Simulation summary

## SiH3SiH2* dissociation to SiH3* and SiH2* on the silicon-terminated (021) surface of C49-phase TiSi2 (a < c < b setting)
rev-vdW-DF2 results
remark: this method missed its lab check
Ea from the adsorbed reactant: 0.45 eV

## gas-phase reaction HfCp2Cl2 + cyclo[OSiH2OSiH2] → Hf(OSiH2OSiH2Cl)Cp2Cl, second reactant: a molecular model of a siloxane ring of two Si; surface modeled: silica
PBE0-D3(BJ)//ωB97X-D3(BJ) results
remark: not checked against measurements
reaction enthalpy ΔHr (298 K): -119.8 kJ/mol

## reaction Ir(C2H4)(Cp)* → Ir(C2H4)* + (Cp)* on Si-terminated IrSi(011) (axes b < a < c)
rev-vdW-DF2 results
remark: this method missed its lab check
Ea from the adsorbed reactant: 0.36 eV

## two-atom system of uncharged Ar and Au in free space, energies in the center-of-mass system, collision at zero impact parameter, lowest state found
scalar-relativistic ωB97M-V results
remark: not checked against measurements
closest-approach distance at 1000 eV: 0.619 Å
closest-approach distance at 3000 eV: 0.4353 Å

## atomic chlorine adsorbed as a layer on Si-terminated TaSi2(10-12), 1.53 nm² surface supercell
r2SCAN+rVV10//rev-vdW-DF2 results
remark: not checked against measurements; the surface itself rearranges; at best metastable in rev-vdW-DF2
adsorbate formation energy averaged over the layer, 9.2 nm⁻², with the chemical potential set by Cl2(g): -2.10 eV

## aqueous conversion of [Co(C2H7NO)(H2O)4]³⁺ (octahedral, singlet, ligand bound by 1 alcohol OH and 1 amine N, protonated at coordinated alcohol O) to [Co(C2H7NO)(H2O)5]³⁺ (octahedral, singlet, ligand bound by 1 amine N, protonated at alcohol O), balanced by liquid water; ligand, in any protonation state: ethanolamine
r2SCAN-D4/SMD//B3LYP-D4 with no outer waters results
remark: not checked against measurements
Gibbs energy change under standard-state conditions at 25 °C: 16.1 kJ/mol

## CH adsorbed on Mo(111), 1.2 nm² surface supercell
r2SCAN+rVV10//rev-vdW-DF2 results
remark: at best metastable in rev-vdW-DF2; lies above a mixture of thinner and denser layers in rev-vdW-DF2
average formation energy per adsorbate at a coverage of 6.7 nm⁻², relative to gas-phase CH4 and H2: 0.60 eV

## the reaction MoO2(NH2)Br2* → MoO2Br2* + NH2* on Mo/N-terminated β-Mo2N(001)
harmonic transition-state theory on optB88-vdW//rev-vdW-DF2 results
remark: the same calculation in rev-vdW-DF2 missed its lab check on barriers; further bonds break past the saddle
log10 of the forward rate constant in s⁻¹ at 200 °C: 7.0
log10 of the forward rate constant in s⁻¹ at 300 °C: 8.1
log10 of the forward rate constant in s⁻¹ at 400 °C: 8.8
log10 of the reverse rate constant in s⁻¹ at 300 °C, per site at unit coverages: 2.7

## ditantalum nitride (Ta2N) in P-31m, #162, H trapped at a vacancy of N, lowest in energy of the symmetry-distinct N sites, H–Ta coordination number 6
RPBE on rescaled r2SCAN geometries results
remark: not checked against measurements
ZPE-uncorrected E_bind(H_i–vacancy) with attraction taken as positive: 0.61 eV
Eb(H–vacancy) for interstitial H (positive = bound, incl. r²SCAN ZPE): 0.61 eV

## gaseous Nb(OEt)4, name: tetraethoxoniobium
r2SCAN-D4//ωB97X-D3(BJ) results
remark: not checked against measurements
vertical ionization potential: 5.73 eV
adiabatic ionization potential: 4.67 eV
adiabatic electron affinity (EA_a): 0.46 eV
VDE of the anion: 0.79 eV

## a-Ga-Zn-O (Ga:Zn = 5:1) containing an H_i defect, N = 174 atoms, sample 7
DD-PBE0 + transition-state theory with r2SCAN prefactors results
remark: a learned potential made the glass; the activation energy is too high, to judge by measurements
activation energy for defect diffusion (charge +1, 100–400 °C): 1.17 eV
log10 of the Arrhenius prefactor of the diffusivity in cm²/s for charge +1 between 100 and 400 °C: -1.5

## first transition state in the aqueous cleavage of the Si-N bond of Si(NH2)3-N(SiH3)2 (a cluster model of silicon nitride) by HO2⁻ (keeping its O-O bond), 3 further explicit waters, etchant at 1 mol/L, associative path; at this point: Si-O forms
ωB97M-V/SMD//B3LYP-D4 results
Si-N WBO (bond to leaving group): 0.63
intrinsic atomic orbital (IAO) charge on the Si center: 1.70 e
IAO charge on the leaving N: -1.33 e
WBI of the forming Si–O bond: 0.20

## gas-phase dissociative ionization e⁻ + Ni(CO)3(NCMe) → Ni(CO)2(NCMe) + CO⁺ + 2 e⁻, NCMe: acetonitrile
r2SCAN-D4//ωB97X-D3(BJ) results
remark: not checked against measurements
minimum energy thermochemically required for the reaction at 0 K: 15.13 eV

## hydroxylated m-ZrO2(-111), bridging OH coverage 4.5 nm⁻², reaction O-H* + Ru(tmm)(CO)3 → O-Ru(CO)3(tmm·H)* (Ru(tmm)(CO)3 = tricarbonyl(trimethylenemethane)ruthenium) at a full inhibitor layer of 3-hexyne (bound by hexyne + H* → C6H11*; 3.0 per nm²), less one molecule per cell,, in-plane cell area 1.33 nm², pressure of the gas 10 Pa
transition-state theory on r2SCAN+rVV10 results
remark: not checked against measurements; the product can fall back, so it assumes a further step that takes 1 s; the reference layer relaxed to a lower form; with estimated vibrations
log10 of the net rate per site in s⁻¹ at 150 °C, ignoring competing reactions: -11.2
log10 of the net rate per site in s⁻¹ at 250 °C, ignoring competing reactions: -10.1
log10 of the net rate per site in s⁻¹ at 350 °C, ignoring competing reactions: -10.6

## slab model of the monoclinic HfO2 (111) surface (P21/c, free-standing, 5 cation layers), NH groups replacing surface oxygen one for one, 4 per 49 Å² on each face
one-shot HSE06 on r2SCAN+rVV10 orbitals and geometries results
remark: not checked against measurements; sensitive to the arrangement of H; the k-mesh can miss a band edge
electron affinity (EA) based on the bulk conduction band edge, averaged over the top and bottom surfaces: 0.64 eV

## process VS2(g) + e⁻ → VS(g) + S⁺(g) + 2e⁻
B2GP-PLYP-D3(BJ)//ωB97X-D3(BJ) results
remark: not checked against measurements; spin-contaminated
minimum energy thermochemically required for the reaction at 0 K: 14.46 eV

## hydrogen abstraction from NH3* by acac*, yielding NH2* and Hacac*, on Ni(111), Hacac: acetylacetone (enol), acac: acetylacetonate
harmonic transition-state theory on rev-vdW-DF2 results
remark: this method missed its lab check on barriers
log10 of the forward rate constant in site⁻¹ s⁻¹ at 200 °C and unit coverages: 3.1
log10 of the forward rate constant in site⁻¹ s⁻¹ at 300 °C and unit coverages: 4.7
log10 of the forward rate constant in site⁻¹ s⁻¹ at 400 °C and unit coverages: 5.8
log10 of the reverse rate constant in s⁻¹ at 300 °C, per site at unit coverages: 9.4

## cubic strontium titanate, Mo_Ti
DD-RSH-CAM results
remark: a charge may not be stable; less sure for a partly filled d or f shell
ε(0/−) − Ev: 3.26 eV
Ec − ε(0/−): 1.01 eV

## gas-phase reaction BeBr2 → BeBr + Br
ωB97M-V//PBE0-D3(BJ) results
remark: not checked against measurements
BDE_298: 471.0 kJ/mol
Gibbs energy change on reaction at 298 K and 1 bar: 432 kJ/mol
Gibbs energy change on reaction at 500 K and 1 bar: 406 kJ/mol
Gibbs energy change on reaction at 700 K and 1 bar: 380 kJ/mol

## Ir(111), with a quarter layer of O in fcc hollows (2×2), surface Ir atom (bonded to 9 Ir, and to Br of the adsorbate; 1.2 Å below the adsorbate-free surface's top heavy atom) beside intact adsorbed HBr, coverage 0.98 per nm²
r2SCAN+rVV10 results
remark: at best metastable, as a reacted form is lower
smallest bond length d(Ir–Ir): 2.72 Å
Ir-Ir bond length (max): 2.73 Å
distance from surface Ir to the bonded Br atom of the adsorbate: 2.62 Å

## second intermediate in the aqueous cleavage of the B-O bond of B(OH)F-OSi(OH)3 (a cluster model of borosilicate glass) by acid hydrolysis with H3O⁺, 3 further explicit waters, etchant at 1 mol/L, associative path; at this point: adduct
B3LYP-D4/C-PCM results
internuclear distance of the scissile B–O bond to the leaving group: 1.598 Å

## Br-covered Si(111), reaction H(g) + Br* → HBr(g) (abstraction by a radical) at a surface Si atom, 1.15 nm² cell
HSE06-D3(BJ)//r2SCAN+rVV10 with a ωB97M-V cluster correction results
remark: r2SCAN+rVV10 missed its lab check on barriers
ΔE‡_overall, largest rise from any state to a subsequent one, desorption step included: 0.32 eV

## single Pd atom on unsupported pristine trigonal-prismatic (1H) monolayer WSe2 at 4% equibiaxial tensile strain, at its adsorption site
r2SCAN+rVV10 results
remark: this method missed its lab check
perpendicular distance from the mid-plane of the sheet: 2.80 Å

## a-Si3N4 with an areal density of 4.3 per nm² for NH2 and 4.3 per nm² for NH, reaction [C5H7O2]* + RuCpEt(CO)2 → [C5H7O2]Ru(C5H5)Et(CO)* + CO (RuCpEt(CO)2 = dicarbonyl(cyclopentadienyl)(ethyl)ruthenium) at a full inhibitor layer of acetylacetone (enol) (bound by Hacac + NH2* → C5H7O2* + NH3; 3.4 per nm²), in-plane cell area 1.16 nm², pressure of the gas 10 Pa
transition-state theory on optB88-vdW//r2SCAN+rVV10 results
remark: not checked against measurements; an unconfirmed saddle; its edge-sharing tetrahedra may be unusually reactive; one patch of a glass that a learned potential made; the slab has a lower form; with estimated vibrations
log10 of the net rate per site in s⁻¹ at 150 °C, ignoring competing reactions: -18.9
log10 of the net rate per site in s⁻¹ at 250 °C, ignoring competing reactions: -15.8
log10 of the net rate per site in s⁻¹ at 350 °C, ignoring competing reactions: -13.7